{"compound": "Cu3Sb", "space_group": "I4/mmm", "method": "PBEsol", "average DOS within approximately ±0.2 eV of the Fermi level [states/eV per atom]": 0.359, "mean carrier speed at the Fermi energy [10⁵ m/s]": 8.791, "unscreened plasma energy averaged over polarisation directions [eV]": 7.779, "Drude plasma frequency for light polarized in the basal plane [eV]": 7.776, "ħω_p,c [eV]": 7.786, "directionally averaged resistivity–mean free path product [10⁻¹⁶ Ω m²]": 8.095}